{"formula": "gas-phase reaction Pb(OMe)4 → Pb(OMe)3 + OMe", "xc": "a collision-limit estimate on PBE0-D3(BJ)", "remark": "not checked against measurements", "maximum possible log10 k∞ at 200 °C, k∞ in s⁻¹": 3.3, "maximum possible log10 k∞ at 300 °C, k∞ in s⁻¹": 6.0, "maximum possible log10 k∞ at 400 °C, k∞ in s⁻¹": 8.0}
{"formula": "the gas-phase reaction Li(acac) → Li + acac", "case": "acac: acetylacetonato", "xc": "a collision-limit estimate on PBE0-D3(BJ)", "remark": "not checked against measurements", "maximum possible log10 k∞ at 200 °C, k∞ in s⁻¹": -34.0, "maximum possible log10 k∞ at 300 °C, k∞ in s⁻¹": -25.0, "maximum possible log10 k∞ at 400 °C, k∞ in s⁻¹": -18.7}
{"formula": "gas-phase reaction LaCl3(CO) → LaCl3 + CO", "xc": "a collision-limit estimate on ωB97M-V//PBE0-D3(BJ)", "remark": "not checked against measurements", "maximum possible log10 k∞ at 200 °C, k∞ in s⁻¹": 12.2, "maximum possible log10 k∞ at 300 °C, k∞ in s⁻¹": 13.1}
{"formula": "gas-phase reaction BH2Et → BHEt + H", "xc": "a collision-limit estimate on CCSD(T)//PBE0-D3(BJ)", "remark": "not checked against measurements", "maximum possible log10 k∞ at 200 °C, k∞ in s⁻¹": -31.1, "maximum possible log10 k∞ at 300 °C, k∞ in s⁻¹": -22.7, "maximum possible log10 k∞ at 400 °C, k∞ in s⁻¹": -16.8}
{"formula": "gas-phase reaction La(OSiMe3)3 → La(OSiMe3)2 + OSiMe3", "xc": "a collision-limit estimate on ωB97M-V//PBE0-D3(BJ)", "remark": "not checked against measurements", "maximum possible log10 k∞ at 200 °C, k∞ in s⁻¹": -38.8, "maximum possible log10 k∞ at 300 °C, k∞ in s⁻¹": -28.4, "maximum possible log10 k∞ at 400 °C, k∞ in s⁻¹": -21.1}
{"formula": "gas-phase reaction In(SiH3)Cl2 → In(SiH3)Cl + Cl", "xc": "a collision-limit estimate on ωB97M-V//PBE0-D3(BJ)", "remark": "not checked against measurements", "maximum possible log10 k∞ at 200 °C, k∞ in s⁻¹": -25.0, "maximum possible log10 k∞ at 300 °C, k∞ in s⁻¹": -17.6, "maximum possible log10 k∞ at 400 °C, k∞ in s⁻¹": -12.3}
{"formula": "gas-phase reaction La(thd)3 → La(thd)2 + thd", "case": "thd: 2,2,6,6-tetramethyl-3,5-heptanedionato", "xc": "a collision-limit estimate on ωB97M(2)//PBE0-D3(BJ)", "remark": "not checked against measurements; the functionals disagree widely", "maximum possible log10 k∞ at 200 °C, k∞ in s⁻¹": -36.6, "maximum possible log10 k∞ at 300 °C, k∞ in s⁻¹": -26.3, "maximum possible log10 k∞ at 400 °C, k∞ in s⁻¹": -19.1}
{"formula": "gas-phase reaction SnMe3(O2CH) → SnMe3 + O2CH", "xc": "a collision-limit estimate on ωB97M-V//PBE0-D3(BJ)", "remark": "not checked against measurements", "maximum possible log10 k∞ at 200 °C, k∞ in s⁻¹": -27.3, "maximum possible log10 k∞ at 300 °C, k∞ in s⁻¹": -19.2, "maximum possible log10 k∞ at 400 °C, k∞ in s⁻¹": -13.5}
{"formula": "the gas-phase reaction Sb(OSiMe3)3 → Sb(OSiMe3)2 + OSiMe3", "xc": "a collision-limit estimate on ωB97M-V//PBE0-D3(BJ)", "remark": "not checked against measurements", "maximum possible log10 k∞ at 200 °C, k∞ in s⁻¹": -23.1, "maximum possible log10 k∞ at 300 °C, k∞ in s⁻¹": -15.4, "maximum possible log10 k∞ at 400 °C, k∞ in s⁻¹": -10.0}
{"formula": "gas-phase reaction SiCl3(NEt2) → SiCl3 + NEt2", "xc": "a collision-limit estimate on PBE0-D3(BJ)", "remark": "not checked against measurements", "maximum possible log10 k∞ at 200 °C, k∞ in s⁻¹": -22.4, "maximum possible log10 k∞ at 300 °C, k∞ in s⁻¹": -15.1, "maximum possible log10 k∞ at 400 °C, k∞ in s⁻¹": -9.9}
{"formula": "gas-phase reaction Pd(CO)4 → Pd(CO)3 + CO", "xc": "a collision-limit estimate on ωB97M(2)//PBE0-D3(BJ)", "remark": "not checked against measurements; at the collision or kT/h limit", "maximum possible log10 k∞ at 300 °C, k∞ in s⁻¹": 13.1}
{"formula": "the gas-phase reaction Ge(NHtBu)4 → Ge(NHtBu)3 + NHtBu", "xc": "a collision-limit estimate on ωB97M-V//PBE0-D3(BJ)", "remark": "not checked against measurements", "maximum possible log10 k∞ at 200 °C, k∞ in s⁻¹": -14.6, "maximum possible log10 k∞ at 300 °C, k∞ in s⁻¹": -8.5, "maximum possible log10 k∞ at 400 °C, k∞ in s⁻¹": -4.1}